Computed values

aluminum nitride, B$_{\mathrm{i}}$ defect, in the lowest form on its migration path by r2SCAN meta-GGA (remark: not checked against measurements) => defect relaxation volume in charge state +3 at E$_F$ = E$_{VBM}$ 9.1 Å³, relaxation volume for q = +3, E$_F$ at the CBM 29.4 Å³
B2 ruthenium aluminide, Ge$_{\mathrm{Al}}$ defect by RPBE (remark: not checked against measurements) => relaxation volume 0.2 Å³, dE_f/dε for biaxial strain in the (001) plane, tension positive -2 meV/%, strain coefficient of the formation energy for uniaxial stress along [100], tension positive -1 meV/%
α-alumina, Ge$_{\mathrm{Al}}$-Vac$_{\mathrm{O}}$, in its lowest form at each charge by r2SCAN meta-GGA (remark: not checked against measurements) => defect relaxation volume in charge state +1 at E$_F$ = E$_{VBM}$ 1.5 Å³, relaxation volume for q = +1, E$_F$ at the CBM 9.5 Å³, biaxial strain coefficient of the formation energy ((001) plane, tensile strain positive) in charge state +1, Fermi energy at the valence-band maximum 48 meV/%, strain derivative of the defect formation energy for uniaxial stress along [100] (tensile strain positive), charge state +1, E$_F$ at the VBM, minimum over defect orientations -28 meV/%, upper limit over orientations of the formation energy vs. tensile strain slope, uniaxial stress along [100], charge +1, Fermi energy at the valence band edge 58 meV/%
orthorhombic disilicon dinitride oxide (space group Cmc2$_1$), H$_{\mathrm{i}}$-H$_{\mathrm{i}}$, in its lowest form at each charge by HSE06 hybrid DFT (remark: the pair may not be bound; not checked against measurements) => defect relaxation volume in charge state +2 at E$_F$ = E$_{VBM}$ -4.7 Å³, relaxation volume for q = +2, E$_F$ at the CBM 13.8 Å³, biaxial strain coefficient of the formation energy ((001) plane, tensile strain positive) in charge state +2, Fermi energy at the valence-band maximum 74 meV/%, strain derivative of the defect formation energy under uniaxial tension along [100], charge state +2, Fermi level at the VBM 32 meV/%
beta-silicon nitride, Ta$_{\mathrm{Si}}$ defect, in its lowest form at each charge by HSE06 hybrid DFT (remark: not checked against measurements) => defect relaxation volume in charge state +1 at E$_F$ = E$_{VBM}$ 9.2 Å³, relaxation volume for q = +1, E$_F$ at the CBM 11.4 Å³, biaxial strain coefficient of the formation energy ((001) plane, tensile strain positive) in charge state +1, Fermi energy at the valence-band maximum -190 meV/%, strain derivative of the defect formation energy for uniaxial stress along [100] (tensile strain positive), charge state +1, E$_F$ at the VBM, minimum over defect orientations -94 meV/%, upper limit over orientations of the formation energy vs. tensile strain slope, uniaxial stress along [100], charge +1, Fermi energy at the valence band edge -26 meV/%
3C-silicon carbide, Nb$_{\mathrm{Si}}$ defect, in its lowest form at each charge by HSE06 hybrid DFT (remark: not checked against measurements) => defect relaxation volume in charge state +1 at E$_F$ = E$_{VBM}$ 7.1 Å³, relaxation volume for q = +1, E$_F$ at the CBM 6.7 Å³, biaxial strain coefficient of the formation energy ((001) plane, tensile strain positive) in charge state +1, Fermi energy at the valence-band maximum -136 meV/%, strain derivative of the defect formation energy under uniaxial tension along [110], charge state +1, Fermi level at the VBM -72 meV/%
silicon, C$_{\mathrm{Si}}$-C$_{\mathrm{i}}$, in its lowest form at each charge by r2SCAN meta-GGA => defect relaxation volume in charge state -1 at E$_F$ = E$_{VBM}$ -9.1 Å³, relaxation volume for q = -1, E$_F$ at the CBM -6.2 Å³, biaxial strain coefficient of the defect formation energy ((001) plane, tensile positive), lowest value over all orientations, charge state -1, Fermi energy at the valence-band edge -35 meV/%, maximum dE_f/dε over defect orientations for biaxial tensile strain in the (001) plane, q = -1, E$_F$ at the VBM 278 meV/%, strain derivative of the defect formation energy for uniaxial stress along [110] (tensile strain positive), charge state -1, E$_F$ at the VBM, minimum over defect orientations -16 meV/%, upper limit over orientations of the formation energy vs. tensile strain slope, uniaxial stress along [110], charge -1, Fermi energy at the valence band edge 131 meV/%
molybdenum, He$_{\mathrm{i}}$ defect, in the lowest form on its migration path by GGA-PBEsol (remark: this method missed its lab check) => relaxation volume 5.6 Å³
monoclinic zirconia, Te$_{\mathrm{O}}$ defect, in its lowest form at each charge by r2SCAN meta-GGA (remark: not checked against measurements) => defect relaxation volume in charge state +2 at E$_F$ = E$_{VBM}$ 20.5 Å³, relaxation volume for q = +2, E$_F$ at the CBM 20.8 Å³, biaxial strain coefficient of the formation energy ((001) plane, tensile strain positive) in charge state +2, Fermi energy at the valence-band maximum -286 meV/%, strain derivative of the defect formation energy under uniaxial tension along [100], charge state +2, Fermi level at the VBM -133 meV/%
rhodium, Cr$_{\mathrm{Rh}}$ defect by r2SCAN meta-GGA (remark: the same calculation in PBEsol missed its lab check) => relaxation volume -0.7 Å³, dE_f/dε for biaxial strain in the (111) plane, tension positive 18 meV/%, strain coefficient of the formation energy for uniaxial stress along [100], tension positive 5 meV/%
β-Ga2O3 (space group C2/m), interstitial H, in the lowest form on its migration path by HSE06 hybrid DFT (remark: not checked against measurements) => defect relaxation volume in charge state +1 at E$_F$ = E$_{VBM}$ 2.9 Å³, relaxation volume for q = +1, E$_F$ at the CBM 10.3 Å³
orthorhombic hafnium oxide (space group Pca2$_1$), H$_{\mathrm{i}}$-O$_{\mathrm{i}}$, in its lowest form at each charge by HSE06 hybrid DFT (remark: not checked against measurements) => defect relaxation volume in charge state -3 at E$_F$ = E$_{VBM}$ 11.3 Å³, relaxation volume for q = -3, E$_F$ at the CBM 7.1 Å³, biaxial strain coefficient of the formation energy ((001) plane, tensile strain positive) in charge state -3, Fermi energy at the valence-band maximum -105 meV/%, strain derivative of the defect formation energy under uniaxial tension along [100], charge state -3, Fermi level at the VBM 48 meV/%